Within r²SCAN, an O atom (bonded to 1 In and 2 Ga; 2.57 Å from the defect) at an O vacancy holding two H (charge 0; as two H on metals; the missing O was bonded to 2 Ga and 1 Zn; nearest metals Ga at 1.7 Å, Ga at 1.9 Å, Zn at 3.4 Å, In at 3.9 Å and Ga at 4.1 Å) in low-density a-InGaZnO4 (ρ = 5.24 g/cm³) (remark: not checked against measurements; a learned potential made the glass; with the core hole its sign may differ) is found to have an initial-state O 1s binding-energy shift (relative to its element's mean in the defect-free film) of 0.09 eV and an initial-state O 1s binding-energy shift (relative to the same atom without the defect) of 0.14 eV.